Calculated properties

At the GGA-PBEsol level, a neutral Se-on-Sn antisite in PbSnSe2 in R-3m (28-atom cell, from the pure elements) shows a defect formation energy of 2.06 eV.
At the rev-vdW-DF2 level, neutral H in an interstitial position in WMo$_{3}$Se$_{2}$Te$_{6}$ in Pmm2 (24-atom supercell, referenced to the pure elements) shows a defect formation energy of 0.53 eV.